Computed values

Ga₇Sb₅As₂ (R3m); r2SCAN+D3(BJ)-ATM+SOC; formation energy per atom -0.25 eV atom⁻¹
defect chalcopyrite magnesium gallium selenide; PET-MAD-S 1.6 (machine-learned potential); formation energy per atom -0.94 eV atom⁻¹
NiCu₂Al₃ (Cmmm); LDA (remark: doubtful: it includes the strain energy of another functional's geometry); formation energy per atom -0.38 eV atom⁻¹
Rh2As (Fm-3m); HSE06; formation energy per atom -0.72 eV atom⁻¹
K₂CdBr₄ (C2/m); PET-OMAD-S (machine-learned potential); formation energy per atom -1.46 eV atom⁻¹
Ti₂MoAl (P4/mmm); HSE06 (remark: doubtful: it includes the strain energy of another functional's geometry); formation energy per atom -0.38 eV atom⁻¹
KNaS (P6₃/mmc); LDA (remark: doubtful: it relaxed to a cell whose proportions differ from the given one's by over 8%); formation energy per atom -1.28 eV atom⁻¹
SnPbW₂S₈ (P1); vdW-DF-C09; formation energy per atom -0.53 eV atom⁻¹